{"formula": "Rh3Al4", "sg": "R-3m", "case": "(0001) surface, 13.4 Å film", "xc": "DFT (PBEsol)", "N(E) within ~0.2 eV of EF [states/eV per atom]": 0.473}
{"formula": "Heusler ZrNi2Ga(110) surface", "case": "film thickness 6.4 Å", "xc": "r2SCAN meta-GGA", "remark": "doubtful", "N(E) within ~0.2 eV of EF [states/eV per atom]": 0.504}
{"formula": "RhCu5(10-10) surface", "sg": "R32", "case": "film thickness 7.6 Å", "xc": "GAM", "N(E) within ~0.2 eV of EF [states/eV per atom]": 0.465}
{"formula": "MgTiZn2(110) surface", "sg": "Fm-3m", "case": "film thickness 8.9 Å", "xc": "r2SCAN+D3(BJ)", "remark": "doubtful", "N(E) within ~0.2 eV of EF [states/eV per atom]": 0.688}
{"formula": "TiCo3Al2(110) surface", "sg": "P4/mmm", "case": "film thickness 8.2 Å", "xc": "DFT-LDA", "N(E) within ~0.2 eV of EF [states/eV per atom]": 0.595, "highest spin moment of any atom [μB]": 0.002}
{"formula": "AuCu2Zn", "sg": "I-4m2", "xc": "DFT (PBEsol)", "N(E) within ~0.2 eV of EF [states/eV per atom]": 0.294, "Fermi-surface average of vF [10⁵ m/s]": 10.98, "G_Hill [GPa]": 39.47, "Hill Young's modulus EH [GPa]": 109.2, "C11 [GPa]": 180.4, "C12 [GPa]": 146.1}
{"formula": "Sc4Rh2AuCu", "sg": "R-3m", "xc": "HSE06 hybrid DFT", "N(E) within ~0.2 eV of EF [states/eV per atom]": 0.449}
{"formula": "SrAg2Al2(100) surface", "sg": "I4/mmm", "case": "film thickness 6.5 Å", "xc": "SCAN+rVV10", "N(E) within ~0.2 eV of EF [states/eV per atom]": 0.445}
{"formula": "Y4AuAl3(110) surface", "sg": "P4/mmm", "case": "film thickness 12.6 Å", "xc": "DFT (PBEsol)", "N(E) within ~0.2 eV of EF [states/eV per atom]": 0.650}
{"formula": "Y2ZrP3(100) surface", "sg": "I4/mmm", "case": "film thickness 3.9 Å", "xc": "HSE06 hybrid DFT", "N(E) within ~0.2 eV of EF [states/eV per atom]": 0.224}
{"formula": "Ti2NbPd", "sg": "P4/mmm", "case": "(110) surface, 6.7 Å film", "xc": "DFT (PBEsol)", "N(E) within ~0.2 eV of EF [states/eV per atom]": 1.578}
{"formula": "TaNb2Mo3(110) surface", "sg": "Amm2", "case": "film thickness 7.8 Å", "xc": "r2SCAN meta-GGA", "N(E) within ~0.2 eV of EF [states/eV per atom]": 0.835}
{"formula": "IrPdZnSn", "sg": "I-4m2", "xc": "MS0", "N(E) within ~0.2 eV of EF [states/eV per atom]": 0.314, "Fermi-surface average of vF [10⁵ m/s]": 7.580}
{"formula": "Nb6Mo5Ru(001) surface", "sg": "Immm", "case": "film thickness 20.3 Å", "xc": "DFT (PBEsol)", "N(E) within ~0.2 eV of EF [states/eV per atom]": 0.718}
{"formula": "Zr2Co2Sn(100) surface", "sg": "P4/mbm", "case": "film thickness 10.6 Å", "xc": "SOGGA", "N(E) within ~0.2 eV of EF [states/eV per atom]": 0.742}
{"formula": "HfAuAl", "sg": "P-6m2", "case": "(11-20) surface, 8.8 Å film", "xc": "DFT (PBEsol)", "N(E) within ~0.2 eV of EF [states/eV per atom]": 0.822}
{"formula": "Ca3Mg2In2", "sg": "Immm", "xc": "HSE12s", "N(E) within ~0.2 eV of EF [states/eV per atom]": 0.382}
{"formula": "Fe2Ni3Cu", "sg": "P4/mmm", "case": "(110) surface, 10.5 Å film", "xc": "DFT (PBEsol)", "N(E) within ~0.2 eV of EF [states/eV per atom]": 0.866, "spin polarisation near the Fermi level [%]": -62.30, "highest spin moment of any atom [μB]": 2.969}
{"formula": "MgPtPdGe(110) surface", "sg": "F-43m", "case": "film thickness 4.4 Å", "xc": "r2SCAN+rVV10", "N(E) within ~0.2 eV of EF [states/eV per atom]": 0.567}
{"formula": "Sc2SnO2", "sg": "I4/mmm", "xc": "HSE06 hybrid DFT", "N(E) within ~0.2 eV of EF [states/eV per atom]": 0.161}
{"formula": "Rh2In5", "sg": "C2/m", "case": "(001) surface, 14.3 Å film", "xc": "DFT-LDA", "N(E) within ~0.2 eV of EF [states/eV per atom]": 0.461}
{"formula": "Fe4PtNi", "case": "(110) thin film, thickness t ≈ 8 Å (ordered-cell indices)", "xc": "DFT (PBEsol)", "N(E) within ~0.2 eV of EF [states/eV per atom]": 1.081, "spin polarisation near the Fermi level [%]": -69.47, "highest spin moment of any atom [μB]": 2.917}
{"formula": "Y2Au2Bi", "sg": "P4/mbm", "case": "(100) surface, 7.9 Å film", "xc": "optB88-vdW", "N(E) within ~0.2 eV of EF [states/eV per atom]": 0.755}
{"formula": "ScAu5", "sg": "C2/m", "xc": "HSE06 hybrid DFT", "N(E) within ~0.2 eV of EF [states/eV per atom]": 0.304}
{"formula": "LaCoBN", "sg": "P4/nmm", "xc": "DFT-LDA", "N(E) within ~0.2 eV of EF [states/eV per atom]": 0.280}
{"formula": "CuAl2-type diiron boride(101) surface", "case": "film thickness 4.8 Å", "xc": "MS2", "N(E) within ~0.2 eV of EF [states/eV per atom]": 0.629, "spin polarisation near the Fermi level [%]": -9.90, "highest spin moment of any atom [μB]": 2.632}
{"formula": "WRh8(110) surface", "sg": "I4/mmm", "case": "film thickness 11.4 Å", "xc": "r2SCAN meta-GGA", "N(E) within ~0.2 eV of EF [states/eV per atom]": 1.144}
{"formula": "W2CoPt(100) surface", "sg": "I4/mmm", "case": "film thickness 7.5 Å", "xc": "HSE03+SOC", "N(E) within ~0.2 eV of EF [states/eV per atom]": 0.521}
{"formula": "Ti2PS2", "sg": "R-3m", "case": "sheet, 2 layers", "xc": "optB88-vdW", "N(E) within ~0.2 eV of EF [states/eV per atom]": 0.492}
{"formula": "Ba2Pt2Al", "sg": "R-3m", "xc": "DFT (PBEsol)", "N(E) within ~0.2 eV of EF [states/eV per atom]": 0.703, "C11 [GPa]": 71.34, "C12 [GPa]": 30.69, "C13 [GPa]": 2.69, "C33 [GPa]": 23.16, "C44 [GPa]": -3.75}
{"formula": "MnCu3Al6(11-20) surface", "sg": "P3m1", "case": "film thickness 6.1 Å", "xc": "HSE12s", "remark": "doubtful", "N(E) within ~0.2 eV of EF [states/eV per atom]": 0.265, "spin polarisation near the Fermi level [%]": -32.43}
{"formula": "VRh(100) surface", "sg": "Cmmm", "case": "film thickness 17.3 Å", "xc": "DFT (PBEsol)", "N(E) within ~0.2 eV of EF [states/eV per atom]": 1.148}